Computed values

Within DFT (r2SCAN), Tb₂FeC₄ in Ibam is found to have a worst-axis resistivity scaling figure of merit ρ0 × λ of 552 ×10⁻¹⁶ Ω m².
Y₆PdZn₅ in Immm was studied in DFT (r2SCAN), where its density of states at the Fermi energy equals 0.70 per eV per atom.
RbMgAuTe₂ in Cmme was studied in r²SCAN+rVV10 shifted to the HSE06 gap, where its zero-frequency electronic refractive index equals 2.40, its high-frequency dielectric constant equals 5.76, its optical constant n at 589 nm equals 2.58, its long-wavelength birefringence equals 0.123, its birefringence value (Δn) at λ = 589 nm equals 0.125 and its νd equals 9.6.
Within DFT (r2SCAN), AgAu5Al2 in Immm is found to have an unscreened Drude plasma energy of 7.06 eV, a smallest eigenvalue of the unscreened plasma frequency tensor of 6.66 eV, a −ε′/ε″ (633 nm) of 1.2, a solar absorptance αs (opaque) of 24 %, a visible light transmittance of a 10 nm film of 29 % and a width of the hyperbolic region of 0.00 eV.
CoRe2O8·4H2O in P-1 was studied in r²SCAN+U+rVV10, where its absolute value of the spin moment μS at the Co site (SOC included) equals 2.63 μB and its net spin moment μS from a spin-orbit calculation equals 3.00 μB per formula unit.
Within hybrid DFT (HSE06), Mg4PbSi in P4/mmm is found to have a calculated band gap of 0.00 eV.
AgAu₅In in C2/c was studied in DFT (r2SCAN), where its worst-axis resistivity scaling figure of merit ρ0 × λ equals 15.3 ×10⁻¹⁶ Ω m².
Within DFT (r2SCAN), La₃InAl₂ in P-3m1 is found to have a density of states at the Fermi energy of 0.30 per eV per atom.
Within DFT (r2SCAN), Ba₅AgSi₂ in I4/mcm is found to have a nearest-neighbour Si–Si distance of 2.46 Å, a shortest Ba–Si distance of 3.41 Å and a shortest Ba–Ag distance of 3.72 Å.
Rb₂KIrF₆ in Fm-3m was studied in r²SCAN + spin-orbit coupling, where its valence-band split-off energy equals 0.76 eV, its magnitude of the valence-band spin splitting equals 0.00 meV, its coefficient α of the SOC-induced valence-band spin splitting equals 0.00 eV Å, its conduction-band spin splitting equals 0.00 meV and its conduction-band spin-splitting coefficient α equals 0.00 eV Å.
SrZnCr₂O₈ in R-3 was studied in DFT (r2SCAN), where its shortest Cr–O distance equals 1.64 Å, its shortest Zn–O distance equals 2.08 Å and its shortest Sr–O distance equals 2.86 Å.
LaPdPtGe2 in P4/nmm was studied in DFT (r2SCAN), where its imaginary part of the interband dielectric function at 0.5 eV equals 52, its imaginary part of the interband dielectric function at 0.75 eV equals 51, its imaginary part of the interband dielectric function at 1 eV equals 33, its imaginary part of the interband dielectric function at 1.25 eV equals 25, its imaginary part of the interband dielectric function at 1.5 eV equals 19 and its imaginary part of the interband dielectric function at 2 eV equals 11.
Within r²SCAN+rVV10, C₁₈H₂₀N₄O₄ in P1 is found to have a C11 of 28.8 GPa, a C12 of 12.2 GPa, a C13 of 7.1 GPa, a C22 of 19.0 GPa, a C23 of 10.8 GPa and a C33 of 41.8 GPa.
C17H16ClN2O2P in P-1 was studied in r²SCAN+rVV10, where its density of states effective mass for electrons equals 6.1 m_e, its CB effective density of states at room temperature equals 3.8e+20 per cm³, its E_CB2 − E_CB1 equals 0.23 eV, its hole eff. mass equals 4.5 m_e, its valence-band density-of-states effective mass equals 4.5 m_e and its effective density of states at the valence band edge at room temperature equals 2.4e+20 per cm³.
Zn₃In₂O₆ in R3m was studied in DFT (r2SCAN), where its ΔE(VB1–VB2) equals 0.00 eV.
Ti₂MoGe in P4/mmm was studied in DFT (r2SCAN), where its E_f equals -0.48 eV per atom.